Calculated properties

When orthorhombic Pu2RuOsB8 [No. 38] is calculated with DFT-PBEsol (remark: not the ground state), the mean distance from Ru to its 10 nearest neighbours is 2.316 Å.
We ran DFT-r2SCAN on triclinic Fe3RuGa2 [No. 1] and found that its mean distance from Ru to its 10 nearest neighbours is 2.607 Å.